First-principles data

Calculations on a freestanding Hf0.5Zr0.5O2 membrane with (001) faces and 6 cation layers, derived from the polar oIII polymorph (Pca2_1) (polar axis along [001], Hf and Zr ordered in alternate layers, 1×2 supercell, OH⁻ and H⁺ adsorbed on the positive and negative faces respectively, 3 of each per 53 Å²) with r2SCAN on r2SCAN+rVV10 geometries (remark: not checked against measurements; sensitive to the arrangement of H) yield a vacuum level difference between the polar faces (positive minus negative) of 0.65 eV.
With PBEsol on r2SCAN+rVV10 geometries, we obtain for a free-standing (011) film of 8 cation layers cut from polar orthorhombic (Pca21) HfO2 (polar axis c, with 1 × (Cl⁻ added on the positive face and H⁺ added on the negative face) per 37 Å² cell) (remark: not checked against measurements; sensitive to the arrangement of H) a vacuum level difference between the polar faces (positive minus negative) of 2.54 eV.
With PBEsol on r2SCAN+rVV10 geometries, we obtain for a free-standing (001) film of 6 cation layers cut from polar orthorhombic (Pca21) ZrO2 (polar axis c, with 1 × (NH2⁻ added on the positive face and H⁺ added on the negative face) per 27 Å² cell) (remark: not checked against measurements; sensitive to the arrangement of H) a vacuum level difference between the polar faces (positive minus negative) of -1.31 eV.